DFT results

r2SCAN+rVV10 predicts that the band of the torsion of OH bonded to Si (one mode per cell) at the reacting site before the step Zn-O-H* + Hf(NMe2)4 → Zn-O-Hf(NMe2)3* + HNMe2 (earlier: ZnMe2 binds at O-H and loses Me as CH4, then H2O replaces the grafted group's Me with OH, releasing CH4) on α-cristobalite SiO2(101) with 4.9 single silanols per nm² (1.6 nm² cell) (remark: such values missed their lab check in r2SCAN+rVV10) has a harmonic vibrational frequency of 962 cm^-1.